DFT results

Within SevenNet-l3i5 (machine-learned potential), Ba3InO (Pm-3m) (+2% biaxial strain in the (001) plane) is found to have a V/N of 35.2 Å³/atom. titanium niobium molybdenum silicide (TiNbMoSi₅) (P4/mmm) was studied in r2SCAN, where its V/N equals 14.4 Å³/atom. RhPt₂Al₃ intermetallic (P4/mmm) was studied in PET-MAD-S 1.6 (machine-learned potential), where its V/N equals 14.1 Å³/atom. Within LDA, YPSe4 (P-1) is found to have a V/N of 25.1 Å³/atom.